Computed values

We ran r2SCAN + T-matrix and Boltzmann transport on an Y atom occupying a Si lattice site (Y_Si) in 4H-carborundum (4H polytype, quasi-cubic Si site, q = 0, spin moment 1 μB, defect density 1e20 cm⁻³, isotropic average) (remark: this method missed its lab check; leaves out scattering by the defect's spin or reorientation; rough, as its electronic state depends on the k-points) and found that its lattice thermal conductivity (LTC) at T = 200 K is 197 W/(m·K), its lattice thermal conductivity (LTC) at T = 400 K is 109 W/(m·K) and its lattice thermal conductivity (LTC) at T = 600 K is 79.3 W/(m·K).
When a Na atom occupying an In lattice site (Na_In) in IGZO (ZnInGaO4) [R3m, #160] (1 × 10²⁰ neutral defects per cm³, ordered configuration, averaged over crystal directions) is calculated with HSE06 (partly with r2SCAN force constants) + T-matrix and Boltzmann transport (remark: the same calculation in r2SCAN missed its lab check; the real, disordered material conducts heat much less well), the lattice thermal conductivity (LTC) at T = 200 K is 25.2 W/(m·K), the lattice thermal conductivity (LTC) at T = 400 K is 12.8 W/(m·K) and the lattice thermal conductivity (LTC) at T = 600 K is 8.72 W/(m·K).
When a Se atom occupying an O lattice site (Se_O) in tetragonal rutile tin(IV) oxide (1 x 10^20 uncharged defects per cm³, selenium relaxed away from the ideal site, mean over crystal directions) is calculated with HSE06 (partly with r2SCAN force constants) + T-matrix and Boltzmann transport (remark: the same calculation in r2SCAN missed its lab check), the lattice thermal conductivity (LTC) at T = 200 K is 47.8 W/(m·K), the lattice thermal conductivity (LTC) at T = 400 K is 25.2 W/(m·K) and the lattice thermal conductivity (LTC) at T = 600 K is 17.2 W/(m·K).
When interstitial H in rutile GeO2 [P42/mnm] (charge +1, no free-carrier scattering, 1e20 defects/cm³, averaged over directions) is calculated with HSE06 (partly with r2SCAN force constants) + T-matrix and Boltzmann transport (remark: the same calculation in r2SCAN missed its lab check on dopants that give free carriers; the defect's scattering is probably a little low), the lattice thermal conductivity (LTC) at T = 200 K is 82.1 W/(m·K), the lattice thermal conductivity (LTC) at T = 400 K is 34.3 W/(m·K) and the lattice thermal conductivity (LTC) at T = 600 K is 21.9 W/(m·K).
When Cr on Al's site in wurtzite AlN [P63mc] (neutral, 3 unpaired electrons, 1e20 defects/cm³, averaged over directions) is calculated with r2SCAN + T-matrix and Boltzmann transport (remark: this method missed its lab check; leaves out scattering by the defect's spin or reorientation), the lattice thermal conductivity (LTC) at T = 200 K is 203 W/(m·K), the lattice thermal conductivity (LTC) at T = 400 K is 114 W/(m·K) and the lattice thermal conductivity (LTC) at T = 600 K is 80.8 W/(m·K).
We ran PBEsol (partly with r2SCAN force constants) + T-matrix and Boltzmann transport on interstitial Fe in alpha-Al2O3 [R-3c] (neutral, 2 unpaired electrons, 1e20 defects/cm³, averaged over directions) (remark: the same calculation in r2SCAN missed its lab check; leaves out scattering by the defect's spin or reorientation; may not be converged in the phonon mesh) and found that its lattice thermal conductivity (LTC) at T = 200 K is 36.7 W/(m·K), its lattice thermal conductivity (LTC) at T = 400 K is 18.7 W/(m·K) and its lattice thermal conductivity (LTC) at T = 600 K is 13.1 W/(m·K).